Calculations on cubic quadruple perovskite HgMn7O12 with DFT (r2SCAN) yield a net magnetic moment μ of 1.35 μB per atom. Calculations on K2UTcO6 (potassium uranium technetium oxide) in Fm-3m with r2SCAN+U yield a net magnetic moment μ of 0.00 μB per atom. With r2SCAN+rVV10, we obtain for InPO4·H2O in P-1 a net magnetic moment μ of 0.00 μB per atom. With DFT-PBE, we obtain for ullmannite-type PdSbSe a net magnetic moment μ of 0.00 μB per atom. Calculations on SrCeN2 (strontium cerium nitride) in Pmmn with DFT (r2SCAN) yield a net magnetic moment μ of 0.00 μB per atom. Experimentally, Co2TiSi (Fm-3m) has a saturation moment per atom of 0.49 μB (L2_1). With DFT (r2SCAN), we obtain for Co2TiSi in Fm-3m a net magnetic moment μ of 0.50 μB per atom. With DFT (r2SCAN), we obtain for MgPt4Hg2Zn intermetallic in P4/mmm a net magnetic moment μ of 0.00 μB per atom. With r2SCAN+rVV10, we obtain for MoI3 in P63/mcm a net magnetic moment μ of 0.00 μB per atom. With DFT (r2SCAN), we obtain for (C3H3N3)2(I2) in P-1 a net magnetic moment μ of 0.00 μB per atom. Calculations on TiBe2CN in P-3m1 with DFT (r2SCAN) yield a net magnetic moment μ of 0.00 μB per atom. With DFT (r2SCAN), we obtain for Zn3NiS4 (zinc nickel sulfide) in Pm-3m a net magnetic moment μ of 0.00 μB per atom. Calculations on RbReF5 (rubidium rhenium fluoride) in P4/mmm with r2SCAN+rVV10 yield a net magnetic moment μ of 0.00 μB per atom.